reaction cyclo[C(CH)CCHCHCH]* → cyclo[CCCHCHCH]* + CH* on Si-terminated ZrSi2(021) (axes c < a < b) by optB88-vdW//rev-vdW-DF2 (remark: the same calculation in rev-vdW-DF2 missed its lab check; a much lower path may exist) => reaction barrier measured from the adsorbed reactant 2.02 eV
reaction Ti(N(CH3)2)2Cl2* → Ti(N(CH3)2)Cl2* + N(CH3)2* on Al-terminated γ-TiAl(110) precovered with 6.6 H per nm², 1.37 nm² cell by RPBE//rev-vdW-DF2 (remark: the layer rearranges into a lower form than its reference; counts from the reactant's rearranged layer) => reaction barrier measured from the adsorbed reactant 0.70 eV
reaction AlH3(N(CH3)3)* → AlH2(N(CH3)3)* + H* on Al-terminated Al3Ta(110) precovered with 5.7 I per nm², 1.4 nm² cell by rev-vdW-DF2 (remark: this method missed its lab check on clean surfaces' barriers; the layer rearranges into a higher form than its reference, and a lower one may exist; an adsorbed state may be short-lived) => reaction barrier measured from the adsorbed reactant 0.35 eV
reaction Rh(acac)(cod)* → Rh(acac)* + cod* on Rh(211) precovered with 5.6 CH3 per nm², 1.78 nm² cell, acac: acetylacetonate, cod: 1,5-cyclooctadiene by r²SCAN+rVV10//rev-vdW-DF2 (remark: the same calculation in rev-vdW-DF2 missed its lab check on clean surfaces' barriers; the layer rearranges into a higher form than its reference, and a lower one may exist; a lower path may have been missed; DFT didn't follow the whole path; the slab's lower magnetic state isn't used) => reaction barrier measured from the adsorbed reactant 3.01 eV, transition-state energy referenced to the vapor-phase reactant 1.39 eV
reaction Ir(EtCp)(cod)* → Ir(EtCp)* + cod* on Ir(111) precovered with 0.6 (EtCp) per nm², 1.61 nm² cell, cod: 1,5-cyclooctadiene by optB88-vdW//rev-vdW-DF2 (remark: the same calculation in rev-vdW-DF2 missed its lab check on clean surfaces' barriers; a lower path, on which other bonds change too, may exist; DFT didn't follow the whole path) => reaction barrier measured from the adsorbed reactant 1.87 eV, transition-state energy referenced to the vapor-phase reactant 0.38 eV
SiH₃N(CH₃)₂* → SiH₂N(CH₃)₂* + H* on Br-precovered, Si-terminated Mo₃Si(110) (7.4 Br/nm²), 1.35 nm² cell by RPBE//rev-vdW-DF2 (remark: getting through the layer probably has a higher barrier; the reactant is unbound in this method, so this means little) => reaction barrier measured from the adsorbed reactant 2.29 eV
reaction Ru(C6H6)(tmm)* → Ru(tmm)* + C6H6* on Ru(0001) precovered with 7.5 CO per nm², 1.59 nm² cell, tmm: trimethylenemethane by optB88-vdW//rev-vdW-DF2 (remark: the same calculation in rev-vdW-DF2 missed its lab check on clean surfaces' barriers; DFT didn't follow the whole path) => reaction barrier measured from the adsorbed reactant 1.02 eV
reaction H2* → 2 H* on Ru/Si-terminated CsCl-type RuSi(110) precovered with 8.2 Cl per nm², 0.97 nm² cell by rev-vdW-DF2 (remark: this method missed its lab check on clean surfaces' barriers; the layer rearranges into a higher form than its reference, and a lower one may exist; the layer has a lower arrangement that the search missed; the surface itself rearranges; the search may have missed a lower arrangement of the layer) => reaction barrier measured from the adsorbed reactant 0.79 eV
reaction MoH2(EtCp)2* → MoH(EtCp)2* + H* on Mo(110) precovered with 9.1 CO per nm², 1.75 nm² cell by rev-vdW-DF2 (remark: this method missed its lab check on clean surfaces' barriers; an adsorbate's ring lies on the surface, and has nearly left its metal; an adsorbed state may be short-lived) => reaction barrier measured from the adsorbed reactant 0.34 eV
reaction SiH₃Cl* → SiH₃* + Cl* on Si-terminated tetragonal MoSi₂(112) precovered with 4.0 N(CH₃)₂ per nm², 1.24 nm² cell by optB88-vdW//rev-vdW-DF2 (remark: the same calculation in rev-vdW-DF2 missed its lab check on clean surfaces' barriers; the barrier may be too low, as DFT didn't follow the whole path) => reaction barrier measured from the adsorbed reactant 1.45 eV, transition-state energy referenced to the vapor-phase reactant 1.03 eV
reaction Co(Me-amd)2* → Co(CH3NC(CH3)NCH2)(Me-amd)* + H* on Co/Si-terminated CoSi(100) precovered with 14.1 Si per nm², 1.56 nm² cell, Me-amd: N,N'-dimethylacetamidinate by optB88-vdW//rev-vdW-DF2 (remark: the same calculation in rev-vdW-DF2 missed its lab check on clean surfaces' barriers; the surface itself rearranges) => reaction barrier measured from the adsorbed reactant 1.39 eV, transition-state energy referenced to the vapor-phase reactant -2.80 eV
reaction Al(N(CH3)2)I2* → Al(N(CH3)2)I* + I* on Al/Cu-terminated η2-CuAl(001) (axes b < c < a) by rev-vdW-DF2 (remark: this method missed its lab check) => reaction barrier measured from the adsorbed reactant 0.31 eV, transition-state energy referenced to the vapor-phase reactant -2.50 eV
reaction TiCpCl3* → TiCpCl2* + Cl* on Al-terminated Al3Ti(110) precovered with 17.1 H per nm², 1.4 nm² cell by r²SCAN+rVV10//rev-vdW-DF2 (remark: the same calculation in rev-vdW-DF2 missed its lab check on clean surfaces' barriers; the layer rearranges into a higher form than its reference, and a lower one may exist; the search may have missed a lower arrangement of the layer) => reaction barrier measured from the adsorbed reactant 0.24 eV
splitting of surface-bound Ta(CH₃O)₄(NH) into surface-bound Ta(CH₃O)₃(NH) and CH₃O on the nitrogen-terminated (101̄1) face of the epsilon phase of TaN by rev-vdW-DF2 (remark: this method missed its lab check; the barrier may be too low, as DFT didn't follow the whole path) => reaction barrier measured from the adsorbed reactant 0.13 eV
cleavage of CH₃C(CH₂)CH₃* into CH₃C(CH₂)CH₂* and H* on the Al/Cu-terminated (101) surface of θ-phase CuAl₂ by rev-vdW-DF2 (remark: this method missed its lab check) => reaction barrier measured from the adsorbed reactant 0.62 eV, transition-state energy referenced to the vapor-phase reactant 0.16 eV
the reaction Si2H6* → SiH3SiH2* + H* on Si-terminated IrSi(011) (axes b < a < c) precovered with 8.9 Cl per nm², 1.57 nm² cell by RPBE//rev-vdW-DF2 (remark: the reactant is unbound in this method, so this means little) => reaction barrier measured from the adsorbed reactant 1.84 eV
SiClCH₂CHCH₂(ads) → SiCH₂CHCH₂(ads) + Cl(ads) on NiSi(010) (Ni/Si termination, b < a < c) by RPBE//rev-vdW-DF2 => reaction barrier measured from the adsorbed reactant 0.42 eV
reaction Ti(NH3)CpCl2* → Ti(NH3)CpCl* + Cl* on N/Ti-terminated TiN(100) by optB88-vdW//rev-vdW-DF2 (remark: the same calculation in rev-vdW-DF2 missed its lab check) => reaction barrier measured from the adsorbed reactant 0.18 eV
surface reaction Mo(CO)₆(ads) → Mo(CO)₅(ads) + CO(ads) on Mo/N-terminated β-Mo₂N(001) by rev-vdW-DF2 (remark: this method missed its lab check; only an estimate, as no saddle converged) => reaction barrier measured from the adsorbed reactant 0.35 eV, transition-state energy referenced to the vapor-phase reactant -3.16 eV
SiHCl₃* → SiHCl₂* + Cl* over Si-terminated C54-TiSi₂(111) in the presence of 10.3 Cl per nm², 1.36 nm² cell by optB88-vdW//rev-vdW-DF2 (remark: the same calculation in rev-vdW-DF2 missed its lab check on clean surfaces' barriers; the surface itself rearranges; the layer rearranges into a lower form than its reference; the layer has a lower arrangement that the search missed; counts from the reactant's rearranged layer; the top may be too high, as its layer is in a higher form than the reactant's; may include a further rebuilding of the surface) => reaction barrier measured from the adsorbed reactant 2.30 eV
dissociation of adsorbed Ta(CH₃)₃Cl₂ into Ta(CH₃)₃Cl* and Cl* on Si-terminated TaSi₂(101̄2) bearing 6.5 CH₃ per nm², 1.53 nm² cell by RPBE//rev-vdW-DF2 (remark: the surface itself rearranges; the saddle has no imaginary mode on a rigid slab; the layer rearranges into a higher form than its reference, and a lower one may exist; the reactant is unbound in this method, so this means little) => reaction barrier measured from the adsorbed reactant 4.12 eV
elementary step Al(Me-amd)(ads) → Al(ads) + Me-amd(ads) on Al/Ru-terminated RuAl(110), Me-amd: N,N'-dimethylacetamidinate by RPBE//rev-vdW-DF2 (remark: DFT didn't follow the whole path) => reaction barrier measured from the adsorbed reactant 1.87 eV
reaction Mo(CH3NCH2)(N(CH3)2)* → Mo(N(CH3)2)* + CH3NCH2* on Si-terminated Mo5Si3(110) by optB88-vdW//rev-vdW-DF2 (remark: the same calculation in rev-vdW-DF2 missed its lab check) => reaction barrier measured from the adsorbed reactant 1.03 eV
Co–NO bond cleavage in adsorbed Co(NO), giving Co* + NO*, on Co/Si-terminated CoSi₂(110) by rev-vdW-DF2 (remark: this method missed its lab check) => reaction barrier measured from the adsorbed reactant 0.35 eV